Calculated properties

According to DD-r2SCAN, a chlorine-on-carbon substitution next to a vacant silicon site in 4H-silicon carbide (lowest formation energy configuration for each q) (remark: not checked against measurements) has a lowest of the three principal elastic dipole components, charge -1, Fermi level pinned to the VBM (positive = lattice dilation) of 4.6 eV, a second-largest principal value of the elastic dipole tensor P<sub>ij</sub> at q = -1 with the Fermi level at the valence band edge (positive sign for expansion) of 13.6 eV and a most positive principal value of the elastic dipole tensor for charge state -1, Fermi level pinned at the VBM (positive for an expansive defect) of 16.7 eV. According to r2SCAN on r2SCAN+rVV10 geometries, a C atom (bonded to 2 O, and to O and Hf of the surface) of intact adsorbed CO2 on bare (001) surface of monoclinic HfO<sub>2</sub> (at a coverage of 0.95/nm²) (remark: the surface is metastable, as it has a lower form; less sure, as electrons probably drifted into a level that the hole pulls down) has a C Bader charge (core-hole state, incl. hole charge) of 0.94 e and a number of electrons gained by the adsorbate on core-hole formation from Bader analysis, which overestimates the charge transfer of 0.96.